ωB97M-V//r2SCAN+rVV10 run on fluorine-terminated m-HfO2(-111) with a F surface density of 18.3 nm⁻², reaction Hf(py)* + pyridine(g) → Hf(py)2* (py = pyridine) at a top Hf atom (originally bonded to 6 F; already out on the surface, 6.3 Å from its lattice site), reconstructed surface, 1.31 nm² cell (remark: not checked against measurements; crowded by its periodic images; the surface has many rebuilt forms, and lower ones may exist; the surface is metastable, as it has a lower form) finished: ligand-uptake reaction energy = -1.81 eV